First-principles data

When ScHfRuIr [No. 216] is calculated with r2SCAN meta-GGA, the electronic density of states N(EF) with SO coupling is 0.19 per eV per atom and the E_coh (SOC) is 6.63 eV atom⁻¹.

When YAuZn₄ [No. 63] is calculated with r2SCAN meta-GGA, the first-neighbor distance r(Zn–Zn) is 2.52 Å, the nearest-neighbour Au–Zn distance is 2.59 Å and the nearest-neighbour Y–Zn distance is 2.98 Å.

We ran r2SCAN+rVV10 on Fr₂LuAgBr₆ [No. 225] and found that its formation energy per atom is -1.8 eV atom⁻¹.

When HfTiBiP [No. 164] is calculated with r2SCAN meta-GGA, the L* is 74, the a* coordinate in CIELAB color space is 2, the CIELAB b* is -1 and the CIE 1976 a,b chroma is 2.